First-principles data

Formula  Case  Functional  Remark  Result
amorphous In-Ga-Zn-O (In:Ga:Zn = 2:1:3)  O atom (bonded to 3 In and 1 Zn; 3.15 Å from the defect) at an O vacancy holding one H (charge +1; as H on metal; the missing O was bonded to 2 In, 1 Ga and 1 Zn; nearest metals Ga at 1.7 Å, In at 2.2 Å, In at 2.5 Å, Zn at 2.5 Å and Ga at 3.2 Å)  r2SCAN meta-GGA  not checked against measurements; a learned potential made the glass; without the cell's charged background, about 0.2 eV higher per unit of positive charge; with the core hole its sign may differ  initial-state O 1s binding-energy shift (relative to its element's mean in the defect-free film) -0.05 eV; initial-state O 1s binding-energy shift (relative to the same atom without the defect) 0.09 eV
amorphous In-Ga-Zn-O (In:Ga:Zn = 2:3:1)  O atom (bonded to 1 In and 2 Ga; 3.78 Å from the defect) at interstitial H (charge -1; as H on metal; nearest metals Ga at 1.7 Å, In at 1.9 Å, Ga at 2.8 Å, Ga at 3.0 Å and Ga at 3.0 Å)  r2SCAN meta-GGA  not checked against measurements; a learned potential made the glass; usually not the lowest form at this charge; without the cell's charged background, about 0.2 eV higher per unit of positive charge; with the core hole its sign may differ  initial-state O 1s binding-energy shift (relative to its element's mean in the defect-free film) -0.27 eV; initial-state O 1s binding-energy shift (relative to the same atom without the defect) 0.23 eV
amorphous In-Zn-O with In:Zn = 1:2  O atom (bonded to 2 In and 2 Zn; 3.31 Å from the defect) at an O vacancy (charge +2; the missing O was bonded to 3 Zn; nearest metals Zn at 2.1 Å, Zn at 2.2 Å, Zn at 2.8 Å, Zn at 2.8 Å and Zn at 3.2 Å)  r2SCAN meta-GGA  not checked against measurements; a learned potential made the glass; without the cell's charged background, about 0.2 eV higher per unit of positive charge; with the core hole its sign may differ  initial-state O 1s binding-energy shift (relative to its element's mean in the defect-free film) 0.59 eV; initial-state O 1s binding-energy shift (relative to the same atom without the defect) 0.28 eV
amorphous In-Ga-Zn-O (In:Ga:Zn = 1:1:2)  O atom (neighbours Ga at 1.86 Å (which has 4 O), Zn at 1.97 Å (4 O), Zn at 2.10 Å (4 O), In at 2.39 Å (6 O)), quenched, defect-free, sample ID 7  r2SCAN meta-GGA  not checked against measurements; a learned potential made the glass  initial-state O 1s binding-energy shift (relative to its element's mean in the defect-free film) 0.48 eV
a-InGaZnO4 obtained at a quenching rate of 3 K ps⁻¹  O atom (bonded to 1 Ga and 3 Zn; 3.00 Å from the defect) at an O vacancy holding one H (charge -1; as H on metal; the missing O was bonded to 2 In and 1 Zn; nearest metals In at 1.8 Å, In at 1.9 Å, Zn at 2.2 Å, Ga at 3.3 Å and Zn at 3.5 Å)  r2SCAN meta-GGA  not checked against measurements; a learned potential made the glass; it may ionize in a larger cell; metals trap two of the electrons, and in HSE06 such forms are almost never as stable as charge +1; without the cell's charged background, about 0.2 eV higher per unit of positive charge; with the core hole its sign may differ  initial-state O 1s binding-energy shift (relative to its element's mean in the defect-free film) 0.22 eV; initial-state O 1s binding-energy shift (relative to the same atom without the defect) 0.02 eV
amorphous Ga-Zn-O with Ga:Zn = 1:5  O atom (bonded to 4 Zn; 2.93 Å from the defect) at interstitial H (charge -1; as a hydroxyl; nearest metals Zn at 2.3 Å, Zn at 2.3 Å, Ga at 2.4 Å, Zn at 2.4 Å and Zn at 2.6 Å)  r2SCAN meta-GGA  not checked against measurements; a learned potential made the glass; it may ionize in a larger cell; metals trap two of the electrons, and in HSE06 such forms are almost never as stable as charge +1; without the cell's charged background, about 0.2 eV higher per unit of positive charge; with the core hole its sign may differ  initial-state O 1s binding-energy shift (relative to its element's mean in the defect-free film) 0.03 eV; initial-state O 1s binding-energy shift (relative to the same atom without the defect) -0.20 eV
amorphous Ga-Zn-O with Ga:Zn = 2:1  O atom (bonded to 2 Ga and 1 Zn; 2.87 Å from the defect) at interstitial H (charge -1; as H on metal; nearest metals Zn at 1.7 Å, Zn at 1.7 Å, Ga at 2.5 Å, Ga at 3.1 Å and Ga at 3.3 Å)  r2SCAN meta-GGA  not checked against measurements; a learned potential made the glass; usually not the lowest form at this charge; includes a lasting rearrangement of the glass; without the cell's charged background, about 0.2 eV higher per unit of positive charge; with the core hole its sign may differ  initial-state O 1s binding-energy shift (relative to its element's mean in the defect-free film) 0.19 eV; initial-state O 1s binding-energy shift (relative to the same atom without the defect) 0.16 eV
amorphous In-Ga oxide (In:Ga = 1:1)  O atom (bonded to 2 In and 1 Ga; 2.72 Å from the defect) at an O vacancy (charge 0; the missing O was bonded to 3 Ga; nearest metals Ga at 1.5 Å, Ga at 1.6 Å, Ga at 2.4 Å, In at 3.4 Å and Ga at 3.4 Å)  r2SCAN meta-GGA  not checked against measurements; a learned potential made the glass; with the core hole its sign may differ  initial-state O 1s binding-energy shift (relative to its element's mean in the defect-free film) 0.00 eV; initial-state O 1s binding-energy shift (relative to the same atom without the defect) 0.07 eV
amorphous In-Ga-Zn-O (In:Ga:Zn = 1:4:1)  O atom (bonded to 2 In and 2 Ga; to 1 In and 2 Ga without the defect; 3.20 Å from the defect) at interstitial H (charge +1; as a hydroxyl; nearest metals Zn at 2.4 Å, In at 2.7 Å, In at 2.8 Å, Zn at 2.9 Å and Ga at 3.2 Å)  r2SCAN meta-GGA  not checked against measurements; a learned potential made the glass; without the cell's charged background, about 0.2 eV higher per unit of positive charge; with the core hole its sign may differ  initial-state O 1s binding-energy shift (relative to its element's mean in the defect-free film) 0.17 eV; initial-state O 1s binding-energy shift (relative to the same atom without the defect) 0.27 eV
amorphous In-Zn-O with In:Zn = 2:1  O atom (bonded to 4 Zn; 2.75 Å from the defect) at interstitial H (charge +1; as a hydroxyl; nearest metals Zn at 2.4 Å, Zn at 2.5 Å, Zn at 2.5 Å, In at 2.8 Å and Zn at 2.9 Å)  r2SCAN meta-GGA  not checked against measurements; a learned potential made the glass; without the cell's charged background, about 0.2 eV higher per unit of positive charge; with the core hole its sign may differ  initial-state O 1s binding-energy shift (relative to its element's mean in the defect-free film) 0.62 eV; initial-state O 1s binding-energy shift (relative to the same atom without the defect) 0.19 eV
amorphous In-Ga-Zn-O (In:Ga:Zn = 1:2:1)  O atom (bonded to 3 In and 1 Zn; 3.42 Å from the defect) at an O vacancy (charge 0; the missing O was bonded to 1 In and 2 Zn; nearest metals Zn at 1.6 Å, In at 1.6 Å, Zn at 1.9 Å, Ga at 3.4 Å and Ga at 3.6 Å)  r2SCAN meta-GGA  not checked against measurements; a learned potential made the glass; with the core hole its sign may differ  initial-state O 1s binding-energy shift (relative to its element's mean in the defect-free film) -0.02 eV; initial-state O 1s binding-energy shift (relative to the same atom without the defect) -0.31 eV
amorphous In-Zn-O with In:Zn = 1:5  O atom (bonded to 1 In and 3 Zn; 2.69 Å from the defect) at an O vacancy holding two H (charge 0; as two H on metals; the missing O was bonded to 2 In and 2 Zn; nearest metals Zn at 2.1 Å, Zn at 2.1 Å, In at 2.2 Å, In at 2.8 Å and Zn at 3.2 Å)  r2SCAN meta-GGA  not checked against measurements; a learned potential made the glass; with the core hole its sign may differ  initial-state O 1s binding-energy shift (relative to its element's mean in the defect-free film) -0.14 eV; initial-state O 1s binding-energy shift (relative to the same atom without the defect) -0.40 eV